Compound & Symmetry & Case & Method & Result \\
\hline
NaReO$_4$(001) slab & I4$_1$/a, no. 88 & 5.8 Å thin film & HSE06@PBE & ionization potential 9.22 eV \\
SnPtS2Se2 & C2/m & sheet, 1 layer & HSE06+D3 & energy of cleavage 0.26 J/m² \\